{"formula": "α-cristobalite SiO2(101) with a single-silanol density of 4.9 nm⁻²", "case": "band of the antisymmetric deformation of CH3 bonded to Si (6 modes per cell) at the reacting site before the step O-SiMe3* + [AlMe2(OiPr)]2 → O-Al2Me3(OiPr)2* + SiMe4 (earlier: SiMe3(NMe2) binds at O-H and loses NMe2 as HNMe2), in-plane cell area of 1.6 nm²", "xc": "r²SCAN+rVV10", "remark": "such values missed their lab check in r2SCAN+rVV10", "intensity-weighted average harmonic wavenumber [cm^-1]": 1455, "ν̃_harm with H replaced by ²H [cm^-1]": 1049}